Simulation summary

* hexagonal ZnO [P63mc, no. 186], wurtzite phase, under uniaxial compressive stress in the [10-10] direction: r2SCAN (remark: on a k-mesh that may miss the band edges) calculated bandgap under a compressive strain of 10% 1.17 eV, calculated bandgap under a compressive strain of 12% 1.20 eV, calculated bandgap under a compressive strain of 14% 1.26 eV, calculated bandgap under a compressive strain of 16% 1.28 eV, calculated bandgap under a compressive strain of 18% 1.34 eV
* interstitial H near the interface of SiO2 on relaxed Si0.5Ge0.5(001), 8.6 Å into the Si0.5Ge0.5 from interface 1, bonded to 2 Si at charge +1, bonded to 1 Si at charge -1, Fermi level at the VBM of Si0.5Ge0.5, against H2 molecules: HISS (remark: one site in one model; not checked against measurements) formation energy of the +1 charge state 0.97 eV, formation energy of the 0 charge state 1.83 eV, formation energy of the -1 charge state 2.18 eV
* zircon-type HfSiO4, Si-site Bi (Bi_Si): HSE06 (remark: this method missed its lab check on levels) ZPL energy for electron capture by the 0 charge state 4.17 eV, Franck–Condon shift for electron capture at charge 0 1.12 eV, average phonon energy for electron capture in charge state 0 78 meV, HR factor S, lower limit (e⁻ capture, charge state 0) 14.4, classical barrier for electron capture by multiphonon emission at a center of charge 0 2.09 eV, E_em (radiative e⁻ capture, initial charge 0) 3.06 eV
* pristine Si(001)(2×1), band of the symmetric Ge-H stretch of GeH3 bonded to Ge (one mode per cell) at the reacting site after the step GeH4(g) → GeH3* + H* (at neighbouring atoms of two dimers in one row (bare Ge and bare Ge)), slab model with a cell area of 2.4 nm²: r2SCAN+rVV10 (remark: not checked against measurements; the product may have lower forms) I_IR per cell (E ⊥ surface) 24 km/mol
* HCl-dosed clean amorphous InGaZnO4, 7.7 HCl/nm², recoil ejection of GaCl from the surface, kick along the outward normal to the group GaCl as a whole with ligands that it shared with its neighbours, which has 3 Ga-O, 1 Ga-Cl and 1 Cl-Zn bonds to the surface and whose Ga lies 4.11 Å below the highest atom, 1.16 nm² cell at 0 K: r2SCAN (remark: a learned potential made the glass) average Ga-O bond length to the surface before the kick 1.90 angstrom, gallium–chlorine bond length to the surface before the kick 2.36 angstrom, chlorine–zinc bond length to the surface before the kick 2.58 angstrom, Ga–Cl distance inside the group before the recoil kick 2.26 angstrom, initial net Bader charge of the group 1.19 e, net Bader charge of the kicked gallium atom prior to recoil 1.82 e
* gaseous LaH(NHMe)2, name: hydridobis(methylamido)lanthanum: binary-encounter-Bethe (BEB) theory on G0W0 levels//ωB97X-D3(BJ) (remark: not checked against measurements) ionization rate constant K_iz for Maxwellian electrons at T_e = 2 eV 1.4e-15 m³/s, ionization rate constant K_iz for Maxwellian electrons at T_e = 3 eV 8e-15 m³/s, ionization rate constant K_iz for Maxwellian electrons at T_e = 5 eV 3.9e-14 m³/s, ionization rate constant K_iz for Maxwellian electrons at T_e = 10 eV 1.6e-13 m³/s
* (101) surface of α-cristobalite SiO2 with 4.9 Q³ silanols/nm², band of the Si-O stretch of OH bonded to Si and Sn (one mode per cell) at the reacting site after the step Sn-O-H* + HfCl4 → Sn-O-HfCl3* + HCl (earlier: SnCl4 binds at O-H and loses Cl as HCl, then H2O replaces the grafted group's Cl with OH, releasing HCl (three times)), slab model with a cell area of 1.6 nm²: PBEsol (remark: not checked against measurements; the product may have lower forms; less sure, as it couples to atoms that were held) I_IR per cell (E ⊥ surface) 11 km/mol
* fluorinated monoclinic HfO2(-111), with 18.3 F per nm², ligand transfer F* + SnCl2 → Cl* + SnFCl, which hands Cl to a top Hf atom (originally bonded to 5 F and 3 O), 1.31 nm² cell: rev-vdW-DF2//r2SCAN+rVV10 (remark: not checked against measurements; the starting site has a lower form; the surface is metastable, as it has a lower form) adsorption energy before reaction (negative if bound) -0.86 eV, energy of reaction from isolated reactants to desorbed products, with the surface in its most stable structure found 0.65 eV
* H/Ge(001)-(2×1), reaction Ga(CH3)3(g) + H* → Ga(CH3)2* + CH4(g) (exchange with a surface group; the two bonds swap partners) at a surface Ge atom, 2.56 nm² simulation cell: RPBE//r2SCAN+rVV10 (remark: not checked against measurements) adsorption energy before reaction (negative if bound) 0.27 eV, ΔE_rxn from the separated reactants to the separated products -0.84 eV, reaction energy ΔE, separated reactants → adsorbed products (before desorption) -0.61 eV, E_des of the gaseous product -0.23 eV
* p(2×1)-O/Mo(110) (0.5 ML, threefold hollow), Cl atom (bonded to Ta; Cl-Ta 2.30 Å) of intact adsorbed TaCl5, at a coverage of 0.89/nm²: r2SCAN ΔSCF on r2SCAN+rVV10 geometries (remark: not checked against measurements; at best metastable, as a reacted form is lower; a charge-transfer final state, so the main line may lie higher) ΔE_B(Cl 2p3/2) + Φ(adsorbate-free surface), relative to the average over 5 Cl bonded to Ta in gaseous TaCl5 -2.14 eV, final-state (screening) part of the Cl 2p3/2 shift (relative to Cl bonded to Ta in gaseous TaCl5, a mean over 5 such atoms, after adding the adsorbate-free surface's work function) -2.04 eV
* β-phase Si3N4(0001) at coverages of 6.0 NH2 nm⁻² and 6.0 NH nm⁻², reaction N-H* + N-Si(NH2)3* → (N)2Si(NH2)2* + NH3 (condensation; following N-H* + SiCl4 → N-SiCl3* + HCl and then N-SiCl3* + NH3 → N-SiCl2(NH2)* + HCl and then N-SiCl2(NH2)* + NH3 → N-SiCl(NH2)2* + HCl and then N-SiCl(NH2)2* + NH3 → N-Si(NH2)3* + HCl; the grafted Si is bonded to one NH of the surface), computational cell spanning 1.50 nm^2: rev-vdW-DF2//r2SCAN+rVV10 (remark: not checked against measurements; includes a rearrangement after desorption; the by-product is still bonded) desorption energy E_des of the gaseous product -1.10 eV
* bare anatase TiO2(101), surface Ti atom (bonded to 5 O, and to O of the adsorbate; 0.8 Å below the adsorbate-free surface's top heavy atom) beside intact adsorbed O3, coverage 0.86 per nm²: r2SCAN on r2SCAN+rVV10 geometries Q_Bader of Ti (ground state) 2.29 e, QTAIM charge of Ti in the presence of the core hole, including the hole's charge 2.09 e